Crystal  Symmetry  Functional  Heat of formation [eV/atom]
ordered Mg0.5Hg0.5F3  R-3, #148  DFT (r2SCAN)  -2.0
C7H16N2O4S  P-1, #2  r²SCAN+rVV10  -0.4
In3Y2Ba  P4/mmm, #123  DFT (r2SCAN)  -0.6
MgPt6Al8  R-3  DFT (r2SCAN)  -1.1